Simulation summary

GGA-PBEsol gives the band of the symmetric Si-O stretch of O bonded to Ga and Si (mixed with the Ga-O stretch of O bonded to Ga and Si; one mode per cell) at the reacting site after the step O-H* + O-SiH2(NEt2)* → (O)2SiH2* + HNEt2 (earlier: SiH2(NEt2)2 binds at O-H and loses NEt2 as HNEt2) on amorphous InGaZnO4 surface carrying 6.9 × 10¹⁴ OH/cm² (cell area 1.2 nm²) (remark: such values missed their lab check in r2SCAN+rVV10; one small patch, and a learned potential made the glass; the product may have lower forms) a harmonic frequency of 928 cm^-1.
rev-vdW-DF2 gives the band of the Si-O stretch of OH bonded to Si (mixed with the bend of OH bonded to Si; the lower in wavenumber of 2 such; one mode per cell) at the reacting site after the step Hf-O-H* + SiH3(NiPr2) → Hf-O-SiH3* + HNiPr2 (earlier: HfCl4 binds at O-H and loses Cl as HCl, then H2O replaces the grafted group's Cl with OH, releasing HCl (three times)) on α-cristobalite SiO2(101) surface with 4.9 single silanol groups per nm² (cell area 1.6 nm²) (remark: such values missed their lab check in r2SCAN+rVV10; the product may have lower forms) a harmonic frequency of 902 cm^-1.
GGA-PBEsol predicts that the band of the bend of SiH bonded to three Si (the higher in wavenumber of 2 such; one mode per cell) at the reacting site after the step Si2H6(g) → SiH3* + SiH3* (at two bonded surface atoms (bare Si and bare Ge)) on otherwise hydrogen-terminated Si(110) surface (cell area 1.3 nm²) (remark: the product may have lower forms) has a harmonic frequency of 608 cm^-1.
GGA-PBEsol gives the band of the symmetric C-H stretch of CH2 bonded to two C (one mode per cell) at the reacting site after the step O-H* + Ru(EtCp)(dmpd) → O-Ru(EtCp)* + Hdmpd (dmpd = 2,4-dimethylpentadienyl) on OH-covered monoclinic HfO2(-111) (2.3 terminal OH nm⁻², 2.3 bridging OH nm⁻²) (cell area 1.3 nm²) (remark: such values missed their lab check in r2SCAN+rVV10; the product may have lower forms) a harmonic frequency of 2927 cm^-1.
GGA-PBEsol gives the band of the symmetric N-H stretch of weakly hydrogen-bonded NH2 bonded to Si (2 modes per cell) at the reacting site after the step N-H* + Mo(NtBu)2(NMe2)2 → N-Mo(NtBu)2(NMe2)* + HNMe2 on β-Si3N4(0001) with 6.0 NH2/nm² and 6.0 NH/nm² (cell area 1.5 nm²) (remark: such values missed their lab check in r2SCAN+rVV10; the product may have lower forms) an intensity-weighted band center in the harmonic approximation of 3377 cm^-1.
rev-vdW-DF2 predicts that the band of the symmetric Co-Cl stretch of Cl bonded to three Co (mixed with the motion of the slab's own bonds; one mode per cell) at the reacting site after the step MoOCl4 → MoOCl3* + Cl* on clean Co(0001) (cell area 0.8 nm²) (remark: such values missed their lab check in r2SCAN+rVV10; the product may have lower forms) has a harmonic frequency of 307 cm^-1.
PBEsol at r2SCAN's lattice gives a substitutional Cl impurity at the O site adjacent to a substitutional Be impurity at the Ga site in beta-Ga2O3 [C2/m, monoclinic] (charge +2, at a 4-fold site of Ga and a 3-fold site of O, C1 symmetry, local vibrational mode: the highest of 2) (remark: its lab check passed, but had no case like this; the ground state's spin is unsure) a harmonic vibrational frequency of 886 cm^-1.
r2SCAN+rVV10 gives the band of the antisymmetric C-H stretch of CH2 bonded to C and Zn (mixed with the antisymmetric C-H stretch of CH3 bonded to C; one mode per cell) at the reacting site before the step ZnEt* → Zn* + Et* (earlier: ZnEt2 dissociates at its bond to Et) on clean Ru(0001) (cell area 1.0 nm²) (remark: such values missed their lab check in r2SCAN+rVV10) a harmonic frequency of 3068 cm^-1, an anharmonic vibrational frequency in the Morse approximation of 2935 cm^-1 and a harmonic band position after H → D exchange of 2270 cm^-1.